Calculated properties

Crystal  Symmetry  Method  Wavelength of the reflectance dip [nm]  Reflectivity at the dip wavelength [%]
HoAsSe  #62  r2SCAN meta-GGA  420  30
strontium nickel germanide (Sr3Ni2Ge3)  #63  r2SCAN meta-GGA  700  44
BaPt2In2  I4/mmm  r2SCAN meta-GGA  520  42
Ru2CrAl  P4/mmm  r2SCAN meta-GGA  460  56
La10Bi3Te3  P-62m  r2SCAN+rVV10  550  28
Sc-Mg-Zn-Ga compound ScMgZnGa  #216  r2SCAN meta-GGA  610  47
barium silver indium germanide (Ba2Ag4InGe3)  #115  r2SCAN meta-GGA  480  37
Mg-Ni-Rh compound MgNiRh2  #119  r2SCAN meta-GGA  630  65
Ni2N  P4/mmm  r2SCAN meta-GGA  440  41
La-Y-Au compound La3Y2Au3  #71  r2SCAN meta-GGA  650  55
La-Rh-Sn compound LaRh3Sn2  #191  r2SCAN meta-GGA  520  43
Sr-Ir-Al compound Sr2IrAl3  #194  r2SCAN meta-GGA  620  45
calcium nickel copper phosphide (Ca3Ni2Cu2P4)  #164  r2SCAN meta-GGA  570  32
Sr2Rh2Ga  Immm  r2SCAN meta-GGA  390  43
Sr-Pt-Al compound SrPt2Al5  #71  r2SCAN meta-GGA  550  50
Hf-Nb-Au compound HfNbAu6  #12  r2SCAN meta-GGA  410  40
Ca-Ru-Zn compound CaRu2Zn3  #191  r2SCAN meta-GGA  410  43
ordered Ba0.75Ca0.25Zn2  #156  r2SCAN meta-GGA  450  57
niobium indium silicide (Nb6InSi)  #200  r2SCAN meta-GGA  480  52
Ba-Pd-Ga-Sn compound Ba2PdGa3Sn4  #115  r2SCAN meta-GGA  540  53
Ti-V-W-Cr compound TiVWCr  #216  r2SCAN meta-GGA  650  52
La-Pt-Al-Sn compound La2Pt4AlSn3  #115  r2SCAN meta-GGA  400  33
Ca2YMgSe4  P2/m  r2SCAN meta-GGA  720  4
Ba3Ta2N5F2  #139  r2SCAN meta-GGA  410  21